[DFT (PBE)] Mn11In4Sn (#10): E_f = 0.27 eV/atom
[DFT (PBE)] Sr2CP2Cl2 (C2/m): transverse elastic wave velocity in the polycrystal = 1.782 km s⁻¹, Debye temperature Θ_D from the average sound velocity = 197.9 K